tetragonal Pd3Se4 (palladium selenide) in I41/amd, Te_Se, sublattice concentration 1/16 by r²SCAN => substitutional energy 0.1 eV
cubic CaSnF6 (calcium tin fluoride) in Fm-3m, Ga_Sn, sublattice concentration 1/4 by vdW-DF (remark: doubtful: it includes the strain energy of another functional's geometry) => substitutional energy 2.3 eV
Y2Ir3Zn in R-3m, Mn substituting for Ir, 1 in 12 by PET-OMat-S (machine-learned potential) => substitutional energy 0.8 eV
mitrofanovite Pt3Te4 in R-3m, S_Te (site 1 of 2), sublattice concentration 1/16 by HSE06 (remark: doubtful: it includes the strain energy of another functional's geometry) => substitutional energy 0.5 eV
Pt2Si in P31m, Li substituting for Si (9-fold site), 1 in 9 by WC (remark: doubtful: it includes the strain energy of another functional's geometry) => substitutional energy 1.2 eV
PdZrWSe6 (palladium zirconium tungsten selenide), Cl_Se (site 4 of 6) in a sheet, sublattice concentration 1/18 by HSE06 => substitutional energy 0.2 eV
monoclinic Sr-La-Ag-Al compound SrLa2Ag2Al7 in C2/m, Cd_Ag, sublattice concentration 1/6 by SG4 (remark: doubtful: it includes the strain energy of another functional's geometry) => substitutional energy 0.2 eV
Ca4MgIn3 in R-3m, Hg substituting for In (14-fold site), 1 in 12 by r2SCAN+SOC => substitutional energy -0.1 eV
stannite Cu2ZnGeSe4 in I-42m, Ir substituting for Ge, 1 in 4 by HSE06 (remark: doubtful: it includes the strain energy of another functional's geometry) => substitutional energy 2.2 eV
rhombohedral Ta-Co-Al compound Ta2CoAl3 in R-3m, Ti_Ta, sublattice concentration 1/8 by PET-MAD-S 1.6 (machine-learned potential) => substitutional energy 0.0 eV
NbRh in Pmma, In substituting for Rh (site 1 of 2), 1 in 12 by r2SCAN+rVV10 => substitutional energy 1.1 eV
1T-HfTe2 in P-3m1, Fe substituting for Hf, 1 in 9 by PET-OMat-S (machine-learned potential) (remark: doubtful: it includes the strain energy of another functional's geometry) => substitutional energy 3.1 eV
fergusonite YNbO4, Cu_Nb, sublattice concentration 1/4 by SG4 => substitutional energy 11.9 eV
wolframite InTaO4 in P2/c, Hg substituting for In, 1 in 8 by r²SCAN => substitutional energy 5.5 eV
HfCoSi in P4/nmm, Cu substituting for Co, 1 in 8 by LDA (remark: doubtful: it includes the strain energy of another functional's geometry) => substitutional energy 1.0 eV
L12-ordered CoPt3, Cr_Co, sublattice concentration 1/8 by PBEsol => substitutional energy -0.5 eV
Zn3S2Te in R3m, Al substituting for Zn (next to 3 S and 1 Te), 1 in 12 by HSE06 (remark: doubtful: it includes the strain energy of another functional's geometry) => substitutional energy 1.3 eV
tetragonal Pt-Ni-Al compound PtNiAl2 in I-4m2, Fe_Pt, sublattice concentration 1/9 by PBEsol => substitutional energy 1.8 eV
trigonal Zr5Te6 (zirconium telluride) in P-3m1, Pb_Zr (site 4 of 4), sublattice concentration 1/15 by PET-MAD-S 1.6 (machine-learned potential) => substitutional energy 2.3 eV
cubic Mg-La-Zn-In compound MgLaZnIn in F-43m, Ga_Zn, sublattice concentration 1/8 by PET-OMAD-S (machine-learned potential) => substitutional energy -0.3 eV
Al6As5Sb in Pmm2, Si substituting for Al (site 1 of 4), 1 in 12 by HSE06 (remark: doubtful) => substitutional energy 2.1 eV
Bi6TeO12 in R-3, Zr substituting for Bi, 1 in 12 by r²SCAN => substitutional energy -5.5 eV
hexagonal Ba4Nb2O9 (barium niobium oxide) in P63/m, Sr_Ba (site 3 of 3), sublattice concentration 1/8 by HSE06 => substitutional energy -0.1 eV
orthorhombic Ga3N2P in Imm2, Te_P, sublattice concentration 1/5 by r2SCAN+D3(BJ)+SOC (remark: doubtful: it includes the strain energy of another functional's geometry) => substitutional energy 2.6 eV
rhombohedral Ba-Ir-Pt compound Ba6IrPt2 in R-3, Y_Ba, sublattice concentration 1/24 by r2SCAN+SOC (remark: doubtful: it includes the strain energy of another functional's geometry) => substitutional energy -0.2 eV
ZrNbZn6 in P4/mmm, Ag substituting for Zn (next to 4 Nb and 8 Zn), 1 in 24 by r²SCAN => substitutional energy 1.0 eV
L12 CrNi3, Mn_Cr, sublattice concentration 1/8 by r²SCAN => substitutional energy -0.6 eV
rhombohedral Y2TeSe in R3m, Br_Se, sublattice concentration 1/7 by r2SCAN+D3(BJ)+SOC (remark: doubtful: it includes the strain energy of another functional's geometry) => substitutional energy 2.0 eV
tetragonal La2Pd5P2 (lanthanum palladium phosphide) in P4/mmm, S_P, sublattice concentration 1/8 by PBEsol => substitutional energy 0.4 eV
tetragonal Ta-Co-Al compound TaCoAl5 in P4/mmm, Cu_Co, sublattice concentration 1/4 by TM (remark: doubtful: it includes the strain energy of another functional's geometry) => substitutional energy 1.4 eV
Ruddlesden-Popper Ba2SnO4, Br_O (next to 1 Sn), sublattice concentration 1/20 by TM (remark: doubtful: it includes the strain energy of another functional's geometry) => substitutional energy 3.4 eV
cubic CuBC4N4 in P-43m, Cl_Cu, sublattice concentration 1/4 by PBEsol => substitutional energy 3.0 eV